Computed values

Within r²SCAN, Ba5Sr2O5(O2)2 [I4/mmm] is found to have an E$_{form}$ of -2.53 eV atom⁻¹.